Calculated properties

Crystal & Space group & Functional & E$_{f}$ [eV per atom] & measured \\
\hline
Ga2S3 & Imm2 & r2SCAN & -0.81 & Ga2S3 (Cc): formation enthalpy = -516.3 kJ/mol (298 K) \\